{"compound": "Si(111), with one H on each top Si atom, then modified (added H: 10.4 per nm²)", "system": "recoil ejection of SiH2 from the surface, center-of-mass impulse on SiH₂ along the outward normal, with its Si atom 1.48 Å below the highest atom and 2 Si-Si bonds to the substrate, cell area 1.15 nm², T = 0 K", "method": "PBEsol on r²SCAN geometries", "remark": "the same calculation in r2SCAN missed its lab check on differences between elements' cohesive energies", "frozen-geometry removal energy E_rem of neutral SiH₂ [eV]": 5.33}
{"compound": "gas-phase bond fission of LaCl₃(NH₃) yielding LaCl₂(NH₃) + Cl", "method": "PBE0-D3(BJ)//ωB97X-D3(BJ)", "remark": "not checked against measurements", "dissociation energy at 0 K [eV]": 5.48}
{"compound": "wurtzite BeO", "space_group": "P63mc", "system": "Si on Be's site, neutral, 1e20 defects/cm³", "method": "PBEsol (partly with r²SCAN force constants) + T-matrix and Boltzmann transport", "remark": "the same calculation in r2SCAN missed its lab check; rough, as a distortion around the defect is nearly unstable", "average rate of phonon scattering by defects at 3 THz [ns⁻¹]": 160, "average rate of phonon scattering by defects at 4 THz [ns⁻¹]": 44, "average rate of phonon scattering by defects at 6 THz [ns⁻¹]": 230, "average rate of phonon scattering by defects at 8 THz [ns⁻¹]": 170, "average rate of phonon scattering by defects at 12 THz [ns⁻¹]": 150, "average rate of phonon scattering by defects at 16 THz [ns⁻¹]": 150}
{"compound": "Al dissolved interstitially in low-k organosilicate glass (SiCOH) with two CH3 groups for every three Si", "system": "charge 0 e, most stable site in each amorphous cell, cell-averaged", "method": "r²SCAN", "remark": "not checked against measurements; the glass is a bond-switching model", "heat of solution relative to bulk Al [eV]": 2.10, "solution energy (atomic Al reference) [eV]": -1.49}